First-principles data

With DFT (r2SCAN), we obtain for FePd2Pt3 (Cmmm) an E_form of -0.21 eV per atom.

With r²SCAN+rVV10, we obtain for Sr4GaP4 (P42/nmc) an E_form of -1.13 eV per atom.

With DFT (r2SCAN), we obtain for Zr2PdPtCu2Al2 (P-4m2) an E_form of -0.71 eV per atom.

Calculations on SrLa2 (P-3m1) with DFT (r2SCAN) yield an E_form of 0.07 eV per atom.

With r²SCAN+rVV10, we obtain for RbNaPdSb2 (Cmcm) an E_form of -0.50 eV per atom.

With DFT (r2SCAN), we obtain for CePaO4 (R-3m) an E_form of -3.97 eV per atom.

With DFT (r2SCAN), we obtain for YRh4GaSn2 (R-3m) an E_form of -0.68 eV per atom.

Calculations on CaMgIn (Pnma) with DFT (r2SCAN) yield an E_form of -0.41 eV per atom.